Simulation summary

DFT (r2SCAN) run on (110)-oriented LaYAgZn surface (space group F-43m, cubic), 15.5-Å-thick slab finished: surface energy = 0.93 J m⁻²
DFT-PBEsol run on NaTl2CrCl6 (space group P-3m1), (11-20) surface, 10.3 Å film finished: surface energy = 0.10 J m⁻²
hybrid DFT (HSE06) run on MgZn3O4 (space group I4/mmm), (100) surface, 4.3 Å film finished: surface energy = 0.75 J m⁻²
DFT (r2SCAN) run on (100)-oriented VTe4 surface (space group P4/mcc, tetragonal), 19.1-Å-thick slab (remark: doubtful: it includes the strain energy of another functional's geometry) finished: surface energy = 0.08 J m⁻²
DFT (LDA) run on (100)-oriented Rb2NiH4 surface (space group I4/mmm, tetragonal), 14.6-Å-thick slab (remark: doubtful: it includes the strain energy of another functional's geometry) finished: surface energy = 0.27 J m⁻²
PET-OMAD-S (machine-learned potential) run on (010)-oriented Au3InAl surface (space group P21/m, monoclinic), 8.5-Å-thick slab finished: surface energy = 0.88 J m⁻²
r2SCAN+D3(BJ) run on (11-20)-oriented CaNbB4 surface (space group P6/mmm, hexagonal), 6.2-Å-thick slab finished: surface energy = 2.96 J m⁻²
vdW-DF-cx run on (110)-oriented NbCoCuIn surface (space group F-43m, cubic), 10.8-Å-thick slab (remark: doubtful: it includes the strain energy of another functional's geometry) finished: surface energy = 2.08 J m⁻²